monolayer NbOCl₂ in the NbOI₂ structure, at +2% strain along the halogen-bridged axis with the other axis held, in a form with the cell's two metals shifted opposite ways, on the polar form's lattice
functional: r2SCAN
remark: not checked against measurements
energy relative to the polar form: 8.30 meV per 8-atom cell